Calculated properties

Task: estimate the PBEsol result for the SnZn2Au8(110) surface (C2/m) (film thickness 7.7 Å) (remark: doubtful: the cells may differ in a second way, such as a distortion that only some of them made, so their differences needn't come from the stated change).
Answer: E_surf 0.96 J/m2

Task: estimate the MACE-MPA-0 (machine-learned potential) result for the (100) surface of Cd5HgTe6 (C2) (13.8 Å film).
Answer: E_surf 0.17 J/m2

Task: estimate the PET-MAD-S 1.6 (machine-learned potential) result for the NiAs-type magnesium telluride(11-20) surface (film thickness 6.3 Å).
Answer: E_surf 0.51 J/m2

Q: What does PET-OMat-S (machine-learned potential) give for the Sn2InPd8(001) surface (Immm) (film thickness 6.1 Å)?
A: The E_surf is 1.24 J/m2.

Q: What does r2SCAN+rVV10 give for the (100) surface of CrRu2 (C2/m) (18.5 Å film)?
A: The E_surf is 3.25 J/m2.

Task: estimate the PBEsol result for the (100) surface of Co3Ga (I4/mmm) (3.6 Å film).
Answer: E_surf 2.28 J/m2

Q: What does r2SCAN+rVV10 give for the CoTiGeSi(100) surface (Pmn2_1) (film thickness 5.7 Å) (remark: doubtful: it includes the strain energy of another functional's geometry)?
A: The E_surf is 1.73 J/m2.

Q: What does PBEsol give for the (110) surface of SrRh2SiGe (P4/nmm) (6.3 Å film)?
A: The E_surf is 1.25 J/m2.

Task: estimate the PBEsol result for the ordered GaP0.8Sb0.2(100) surface (I-4) (film thickness 13.2 Å).
Answer: E_surf 1.03 J/m2

Q: What does r²SCAN give for the Sn2CdPbTe4(010) surface (C2/m) (film thickness 4.4 Å)?
A: The E_surf is 0.14 J/m2.

Q: What does r²SCAN give for the (001) surface of Sc2TiO5 (Cmcm) (15.0 Å film)?
A: The E_surf is 1.21 J/m2.

Task: estimate the r²SCAN result for the In5YCa4(110) surface (P4/mmm) (film thickness 10.7 Å).
Answer: E_surf 0.75 J/m2

Q: What does HSEsol+SOC give for the InLi2RbCl6(11-20) surface (R-3) (film thickness 12.7 Å) (remark: doubtful: it includes the strain energy of another functional's geometry)?
A: The E_surf is 0.21 J/m2.

Task: estimate the optB88-vdW result for the (001) surface plane of LaSbO4 (lanthanum orthoantimonate) (I4_1/a) (film thickness 11.6 Å) (remark: doubtful: it includes the strain energy of another functional's geometry).
Answer: E_surf 1.05 J/m2

Task: estimate the rev-vdW-DF2 result for the MgBa2H6(111) surface (Fm-3m) (film thickness 4.6 Å) (remark: doubtful: it includes the strain energy of another functional's geometry).
Answer: E_surf 0.40 J/m2

Q: What does MACE-MPA-0 (machine-learned potential) give for the Al3RuTi2(10-10) surface (P6_3/mmc) (film thickness 13.2 Å)?
A: The E_surf is 1.58 J/m2.